vdW-DF2 run on PCl₃ adsorbate on the clean (111) surface of iridium, 0.98 intact molecules per nm² (remark: at best metastable, as a reacted form is lower in r2SCAN+rVV10) finished: min. d(P–Ir), adsorbate P to surface Ir = 2.22 Å